Computed values

* rhombohedral BiSbSTe$_{2}$ (No. 160), freestanding sheet, layer count 1: PBE+D3(BJ) E$_{f}$ -0.12 eV atom⁻¹
* rhombohedral calcium chloride (No. 166), Se incorporated on the Cl sublattice, 1/32 substitution: r2SCAN+D3(BJ) a-axis lattice constant 4.125 Å, c lattice constant 16.60 Å, average distance from the impurity site to the 3 nearest atoms 3.025 Å, volumetric strain based on volume per atom -0.491 %
* InYAl2N4 (P3m1), (11-20) surface, 8.5 Å film: DFT-PBEsol (remark: doubtful: it includes the strain energy of another functional's geometry) E$_{surf}$ 1.08 J/m²
* trigonal NbMoS$_{2}$Se$_{2}$ (No. 156), As incorporated on the S sublattice (next to 3 Mo), -0.8% biaxial strain in the (0001) plane, 1/8 doping: PBE+D3(BJ) a-axis lattice constant 3.260 Å, c lattice constant 12.21 Å, average distance from the impurity site to the 3 nearest atoms 2.547 Å, volumetric strain based on volume per atom -1.233 %